First-principles data

vacuum-separated HfO₂ (110) slab containing 6 cation planes and constructed from the tetragonal structure (space group P42/nmc), hkl in the 3.6 × 3.6 × 5.2 Å cell setting, NH-for-O substitution at 1 per 26 Å² on each face by r2SCAN on r2SCAN+rVV10 geometries (remark: not checked against measurements; the film left that phase as it relaxed, and what it became depends on the search) => surface excess energy per unit area, averaged over the top and bottom surfaces and referenced to the crystal and free NH₃ and H₂O at 0 K 2.064 J/m², relative energy (references: monoclinic P21/c bulk, free NH₃ and free H₂O, 0 K) 705.7 meV per cation